With HSE06 ΔSCF, we obtain for a Si atom (bonded to 1 O at 1.62 Å and 3 N at 1.72 to 1.79 Å; bonded to the added O; 3.1 Å into the amorphous Si3N4 from the interface) at interstitial O (charge 0; 2.4 Å into the amorphous Si3N4 from the interface) in a stack of SiO2 on Si3N4 (remark: atoms' shifts narrowly missed their lab check; one small model of the interface; atoms move off their sites; the frozen core made Si's shifts 12% too large in test molecules) a core-level Si 2p binding-energy shift (relative to the mean line inside the amorphous Si3N4 without the defect) of 0.60 eV.

With r2SCAN ΔSCF on HSE06 geometries, we obtain for a Si atom (bonded to 3 N at 1.77 to 1.85 Å; 0.0 Å from the defect's centre; 5.2 Å into the amorphous Si3N4 from the interface at the N face (000-1) of GaN) at a Si dangling bond (backed by three N) (charge -1; 5.2 Å into the amorphous Si3N4 from the interface at the N face (000-1) of GaN) in a stack of Si3N4/GaN stack with interfaces on the polar GaN faces (remark: atoms' shifts narrowly missed their lab check; one small model of the interface; the frozen core made Si's shifts 12% too large in test molecules) a core-level Si 2p binding-energy shift (relative to the same atom without the defect) of -1.85 eV.

With PBEsol ΔSCF on r2SCAN geometries, we obtain for a Si atom (bonded to 2 O at 1.66 to 1.75 Å, 1 N at 1.90 Å and 1 Ti at 2.57 Å; 3.4 Å from the defect's centre; 2.0 Å into the amorphous SiO2 from the electrode's outer plane) at F on O's site (2.0 Å into the amorphous SiO2 from the electrode's outer plane) in a stack of sandwich of non-crystalline SiO2 between TiN(001) slabs (oxygen content raised by 1.7 atoms per nm²) (remark: atoms' shifts narrowly missed their lab check; one small model of the interface; the shift's zero is unsure by a few tenths of an eV; the frozen core made Si's shifts 12% too large in test molecules) a core-level Si 2p binding-energy shift (relative to the mean line 3 to 5.5 Å from the metal in the amorphous SiO2 without the defect) of -1.97 eV, an initial-state part of the Si 2p shift (relative to the mean line 3 to 5.5 Å from the metal in the amorphous SiO2 without the defect) of -0.56 eV and a final-state (screening) part of the Si 2p shift (relative to the mean line 3 to 5.5 Å from the metal in the amorphous SiO2 without the defect) of -1.41 eV.

Calculations on a Si atom (bonded to 1 O at 1.69 Å and 3 Si at 2.34 to 2.54 Å; 1.3 Å from the defect's centre; 0.5 Å into the Si from the Si/SiO2 interface at the channel's lower face) at an O vacancy (charge 0; 0.2 Å into the Si from the Si/SiO2 interface at the channel's lower face) in a stack of film of HfO2 on SiO2-covered Si(001) with HSE06 ΔSCF (remark: atoms' shifts narrowly missed their lab check; one small model of the interface; the frozen core made Si's shifts 12% too large in test molecules) yield a core-level Si 2p binding-energy shift (relative to the mean line inside the Si without the defect) of 1.25 eV.

With r2SCAN ΔSCF, we obtain for an Os dopant on a Si site (Os_Si) in zinc blende SiGe (an ordered alloy, charge 0, atom: Si with 4 Ge at 2.40 to 2.42 Å, 3.9 Å from the defect) (remark: such values missed their lab check; metastable, as the same atoms form a lower defect; one k-point can split like atoms by about 0.3 eV; the frozen core may make Si's shifts 10 to 20% too large) a core-level Si 2p binding-energy shift (relative to the perfect crystal) of -0.10 eV, an initial-state part of the Si 2p shift (relative to the perfect crystal) of -0.06 eV and a final-state (screening) part of the Si 2p shift (relative to the perfect crystal) of -0.04 eV.

With PBEsol ΔSCF on HSE06 geometries, we obtain for a Si atom (bonded to 4 N at 1.69 to 1.89 Å; 2.8 Å from the defect's centre; 0.9 Å into the amorphous Si2N2O from the interface) at an N vacancy (charge +1; 3.2 Å into the amorphous Si2N2O from the interface) in a stack of Si2N2O on Si(001) (remark: atoms' shifts narrowly missed their lab check; one small model of the interface; the frozen core made Si's shifts 12% too large in test molecules) a core-level Si 2p binding-energy shift (relative to the same atom without the defect) of 0.56 eV, an initial-state part of the Si 2p shift (relative to the same atom without the defect) of 0.63 eV and a final-state (screening) part of the Si 2p shift (relative to the same atom without the defect) of -0.07 eV.

With r2SCAN ΔSCF, we obtain for Ga on Si's site next to interstitial Ni in diamond cubic Si (Fd-3m) (charge -1, atom: Si with 3 Si at 2.34 Å and 1 Ga at 2.39 Å, 2.4 Å from the defect) (remark: such values missed their lab check; one k-point can split like atoms by about 0.3 eV; the frozen core may make Si's shifts 10 to 20% too large) a core-level Si 2p binding-energy shift (relative to the perfect crystal) of -0.72 eV, an initial-state part of the Si 2p shift (relative to the perfect crystal) of -0.66 eV and a final-state (screening) part of the Si 2p shift (relative to the perfect crystal) of -0.06 eV.

Calculations on N on C's site next to O on C's site in 4H-SiC (P63mc) (4H polytype, charge -1, on the C site with 4 Si at 1.89 Å and the C site with 4 Si at 1.88 to 1.90 Å, atom: Si with 1 O at 1.64 Å, 2 C at 1.87 to 1.89 Å and 2 Si at 2.34 to 2.64 Å, 1.6 Å from the defect) with PBEsol ΔSCF on r2SCAN geometries (remark: such values missed their lab check; the frozen core may make Si's shifts 10 to 20% too large) yield a core-level Si 2p binding-energy shift (relative to the same site in the perfect crystal) of -0.76 eV and a core-level Si 2p binding-energy shift (relative to the mean over Si's sites in the perfect crystal) of -0.78 eV.

With HSE06 ΔSCF, we obtain for a Si atom (bonded to 3 O at 1.62 to 1.66 Å and 1 Si at 2.36 Å; 1.6 Å from the defect's centre; 2.9 Å into the amorphous SiO2 from the interface) at an O vacancy (charge 0; 2.0 Å into the amorphous SiO2 from the interface) in a stack of monoclinic HfO2(001)/amorphous SiO2 stack (remark: atoms' shifts narrowly missed their lab check; one small model of the interface; the frozen core made Si's shifts 12% too large in test molecules) a core-level Si 2p binding-energy shift (relative to the same atom without the defect) of -1.08 eV.

With r2SCAN ΔSCF on HSE06 geometries, we obtain for a Si atom (bonded to 3 Si at 2.33 to 2.35 Å and 1 Ge at 2.38 Å; 3.0 Å from the defect's centre; 0.7 Å into the Si0.5Ge0.5 from the interface) at interstitial H (charge +1; at the interface) in a stack of commensurately grown Si0.5Ge0.5 on the (001) surface of silicon (remark: atoms' shifts narrowly missed their lab check; one small model of the interface; the frozen core made Si's shifts 12% too large in test molecules) a core-level Si 2p binding-energy shift (relative to the mean line inside the Si0.5Ge0.5 without the defect) of 0.30 eV.